LAK on r2SCAN geometries predicts that a Zn atom (bonded to 4 O; 2.30 Å from the defect) at interstitial H (charge -1; as a hydroxyl; nearest metals Zn at 2.3 Å, Ga at 2.4 Å, Ga at 2.4 Å, In at 2.8 Å and In at 2.9 Å) in amorphous phase of In-Ga-Zn-O with 2:2:1 cation stoichiometry (remark: such values missed their lab check; a learned potential made the glass; it may ionize in a larger cell; metals trap two of the electrons, and in HSE06 such forms are almost never as stable as charge +1) has a ⁶⁷Zn quadrupolar coupling constant C_Q of -23.8 MHz.
r2SCAN with semicore states gives a Zn atom (bonded to 4 O at 1.90 to 2.08 Å) in amorphous InGaZnO<sub>4</sub> generated with a cooling rate of 3 K/ps (defect-free, quenched sample 7) (remark: such values missed their lab check; a learned potential made the glass) a ⁶⁷Zn quadrupolar coupling constant C_Q of -24.8 MHz.
r²SCAN gives a Zn atom (bonded to 4 O; 3.26 Å from the defect) at an O vacancy holding two H (charge 0; as two H on metals; the missing O was bonded to 2 In and 1 Ga; nearest metals In at 1.8 Å, Ga at 1.8 Å, In at 2.3 Å, Ga at 3.1 Å and Ga at 3.2 Å) in amorphous phase of In-Ga-Zn-O with 1:3:2 cation stoichiometry (remark: such values missed their lab check; a learned potential made the glass) a ⁶⁷Zn quadrupolar coupling constant C_Q of 23.8 MHz and an asymmetry parameter of the nuclear quadrupole interaction of 0.72.
LAK on r2SCAN geometries gives a Zn atom (bonded to 4 O at 1.93 to 2.03 Å) in amorphous phase of In-Ga-Zn-O with 1:1:2 cation stoichiometry (defect-free, quenched sample 3) (remark: such values missed their lab check; a learned potential made the glass; the sign means little, as η is near 1) a ⁶⁷Zn quadrupolar coupling constant C_Q of -15.3 MHz.
r²SCAN predicts that a Zn atom (bonded to 5 O at 2.03 to 2.21 Å) in amorphous Ga-Zn oxide (Ga:Zn = 1:1) (defect-free, quenched sample 2) (remark: such values missed their lab check; a learned potential made the glass) has a ⁶⁷Zn quadrupolar coupling constant C_Q of 13.0 MHz and an asymmetry parameter of the nuclear quadrupole interaction of 0.58.
r²SCAN predicts that a Zn atom (bonded to 4 O; 3.53 Å from the defect) at an O vacancy holding one H (charge +1; as H on metal; the missing O was bonded to 4 Zn; nearest metals Zn at 1.8 Å, Zn at 2.0 Å, Zn at 2.5 Å, Zn at 3.0 Å and Ga at 3.0 Å) in amorphous Ga-Zn oxide (Ga:Zn = 1:2) (remark: such values missed their lab check; a learned potential made the glass) has a ⁶⁷Zn quadrupolar coupling constant C_Q of 13.9 MHz and an asymmetry parameter of the nuclear quadrupole interaction of 0.77.
LAK on r2SCAN geometries predicts that a Zn atom (bonded to 4 O; to 5 O without the defect; 2.88 Å from the defect) at an O vacancy holding one H (charge +1; as H on metal; the missing O was bonded to 1 Ga and 3 Zn; nearest metals Zn at 1.7 Å, Zn at 1.9 Å, Zn at 2.2 Å, Ga at 2.9 Å and Zn at 2.9 Å) in amorphous phase of In-Ga-Zn-O with 1:3:6 cation stoichiometry (remark: such values missed their lab check; a learned potential made the glass) has a ⁶⁷Zn quadrupolar coupling constant C_Q of 46.2 MHz.
HSE06 on r2SCAN geometries predicts that a Zn atom (bonded to 4 O; 3.98 Å from the defect) at an O vacancy holding one H (charge -1; as H on metal; the missing O was bonded to 1 In and 3 Zn; nearest metals Zn at 1.8 Å, Zn at 2.2 Å, In at 2.3 Å, Zn at 2.5 Å and Zn at 3.1 Å) in amorphous indium-zinc oxide (1:5 In:Zn) (remark: such values missed their lab check; a learned potential made the glass; it may ionize in a larger cell; metals trap two of the electrons, and in HSE06 such forms are almost never as stable as charge +1; the sign means little, as η is near 1) has a ⁶⁷Zn quadrupolar coupling constant C_Q of -36.2 MHz.
LAK on r2SCAN geometries gives a Zn atom (bonded to 4 O; 3.69 Å from the defect) at an O vacancy holding one H (charge -1; as H on metal; the missing O was bonded to 2 In and 1 Zn; nearest metals In at 1.6 Å, In at 1.8 Å, Zn at 2.3 Å, In at 3.2 Å and In at 3.3 Å) in amorphous In-Zn oxide (In:Zn = 1:1) (remark: such values missed their lab check; a learned potential made the glass; the structure isn't a minimum in HSE06; it may ionize in a larger cell; metals trap two of the electrons, and in HSE06 such forms are almost never as stable as charge +1) a ⁶⁷Zn quadrupolar coupling constant C_Q of -20.5 MHz.
HSE06 on r2SCAN geometries predicts that a Zn atom (bonded to 4 O at 1.91 to 2.04 Å) in amorphous Ga-Zn oxide (Ga:Zn = 1:5) (defect-free, quenched sample 2) (remark: such values missed their lab check; a learned potential made the glass) has a ⁶⁷Zn quadrupolar coupling constant C_Q of 24.0 MHz.
HSE06 on r2SCAN geometries gives a Zn atom (neighbours O at 1.96, 2.01 and 2.03 Å; H at 1.67 Å; nearest metal Zn at 2.83 Å; 1.67 Å from the defect) at an O vacancy holding one H (charge +1; as H on metal; the missing O was bonded to 1 In and 3 Zn; nearest metals Zn at 1.9 Å, Zn at 1.9 Å, Zn at 2.5 Å, In at 2.7 Å and In at 3.3 Å) in amorphous indium-zinc oxide (1:3 In:Zn) (remark: such values missed their lab check; a learned potential made the glass; the structure isn't a minimum in HSE06) a ⁶⁷Zn quadrupolar coupling constant C_Q of 17.3 MHz and an asymmetry parameter of the nuclear quadrupole interaction of 0.59.
r²SCAN gives a Zn atom (bonded to 4 O; 2.73 Å from the defect) at interstitial H (charge +1; as a hydroxyl; nearest metals Ga at 2.4 Å, In at 2.6 Å, In at 2.6 Å, Zn at 2.7 Å and In at 2.8 Å) in amorphous phase of In-Ga-Zn-O with 3:1:2 cation stoichiometry (remark: such values missed their lab check; a learned potential made the glass) a ⁶⁷Zn quadrupolar coupling constant C_Q of 21.0 MHz and an asymmetry parameter of the nuclear quadrupole interaction of 0.89.
r²SCAN predicts that a Zn atom (bonded to 4 O; 3.39 Å from the defect) at an O vacancy holding one H (charge +1; as H on metal; the missing O was bonded to 3 In; nearest metals In at 2.1 Å, In at 2.3 Å, In at 2.6 Å, In at 2.9 Å and In at 3.3 Å) in amorphous phase of In-Ga-Zn-O with 5:1:6 cation stoichiometry (remark: such values missed their lab check; a learned potential made the glass) has a ⁶⁷Zn quadrupolar coupling constant C_Q of 24.9 MHz and an asymmetry parameter of the nuclear quadrupole interaction of 0.29.
HSE06 on r2SCAN geometries gives a Zn atom (bonded to 5 O; 2.62 Å from the defect) at an O vacancy holding one H (charge +1; as H on metal; the missing O was bonded to 2 In and 1 Ga; nearest metals In at 2.1 Å, In at 2.4 Å, Zn at 2.6 Å, Ga at 2.7 Å and Zn at 3.1 Å) in amorphous phase of In-Ga-Zn-O with 2:1:1 cation stoichiometry (remark: such values missed their lab check; a learned potential made the glass) a ⁶⁷Zn quadrupolar coupling constant C_Q of 2.1 MHz.
r²SCAN predicts that a Zn atom (bonded to 4 O; to 5 O without the defect; 3.08 Å from the defect) at an O vacancy (charge +2; the missing O was bonded to 2 Ga and 1 Zn; nearest metals Zn at 2.1 Å, Ga at 2.3 Å, Ga at 2.8 Å, Zn at 3.1 Å and In at 3.1 Å) in amorphous phase of In-Ga-Zn-O with 2:1:2 cation stoichiometry (remark: such values missed their lab check; a learned potential made the glass; the sign means little, as η is near 1) has a ⁶⁷Zn quadrupolar coupling constant C_Q of 25.9 MHz and an asymmetry parameter of the nuclear quadrupole interaction of 0.97.
LAK on r2SCAN geometries gives a Zn atom (bonded to 4 O; 3.06 Å from the defect) at interstitial H (charge -1; as H on metal; nearest metals In at 1.8 Å, Ga at 2.2 Å, Ga at 2.7 Å, Zn at 3.1 Å and In at 3.1 Å) in amorphous In-Ga-Zn oxide (In:Ga:Zn = 1:2:1) (remark: such values missed their lab check; a learned potential made the glass; usually not the lowest form at this charge) a ⁶⁷Zn quadrupolar coupling constant C_Q of 24.6 MHz.